Crystal; Symmetry; Case; Method; Result
orthorhombic NaLi2TaO4; Pmn21, #31; -; DFT (r2SCAN); "ρ 4.70 g/cm^3; E_hull (compound itself excluded from the hull) 53 meV per atom; cohesive energy per atom 5.54 eV atom⁻¹"
orthorhombic Cr2MnSi6; Immm, #71; -; DFT (PBE); "modulus of rigidity 158 GPa; tensile modulus 372 GPa"
hexagonal LiWN2; P63/mmc, #194; -; DFT (PBE); formation energy per atom -0.54 eV atom⁻¹
cubic RbSrCl3; -; -; r2SCAN0; net spin moment 0.00 Bohr magnetons per atom
trigonal TlLu(SO4)2; P-3m1, #164; -; DFT (r2SCAN); cell volume per atom 16.7 A^3/atom
orthorhombic sodium phosphate monobasic; Fdd2, #43; -; hybrid DFT (HSE06); theoretical E_gap 7.67 eV
hexagonal RbCuTe; P63/mmc, #194; -; hybrid DFT (HSE06); theoretical minimum vertical gap between the valence and conduction bands 1.59 eV
trigonal AlSn2PO6; P-31c, #163; -; hybrid DFT (HSE06); theoretical minimum vertical gap between the valence and conduction bands 3.80 eV
orthorhombic La2MnO4; Cmce, #64; double counting: following, kelvin: 600; PBEsol+DMFT at 600 K; "proportion of states on the magnetic ions at the poorer edge of the DMFT band gap, defined as 0 if the gap is absent or set by a broad band 0.0 %; average long-lived magnetic moment of the Mn atoms from DMFT 4.8 μ_B"
rhombohedral Hf2TaAs2Te2; R-3m, #166; -; r2SCAN+rVV10; "ρ 9.39 g/cm^3; E_hull (compound itself excluded from the hull) 133 meV per atom; cohesive energy per atom 5.51 eV atom⁻¹; density of states at the Fermi level 0.63 per eV per atom"
rhombohedral Y2NbBe4S; R3m, #160; -; DFT (r2SCAN); "ρ 4.40 g/cm^3; E_hull (compound itself excluded from the hull) 307 meV per atom; cohesive energy per atom 4.52 eV atom⁻¹; density of states at the Fermi level 0.52 per eV per atom"
monoclinic RbNa2AuS2; C2/c, #15; -; hybrid DFT (HSE06); formation energy per atom -1.00 eV atom⁻¹